Simulation summary

rev-vdW-DF2 run on monoclinic GeSSe (space group P2, #3) (remark: doubtful: it relaxed to a cell whose proportions differ from the given one's by over 8%) finished: average DOS within approximately ±0.2 eV of the Fermi level = 0.111 states/eV per atom, G_VRH = 10.99 GPa, Young's modulus (Voigt–Reuss–Hill average) = 29.01 GPa, ν (Hill average) = 0.321